Computed values

At the LAK level, Zr8AgAuIn2 (C2/m) (remark: doubtful: it includes the strain energy of another functional's geometry) shows an energy of mixing from Zr4AgIn and Zr4AuIn in the Cmmm structure of 0.993 meV/atom.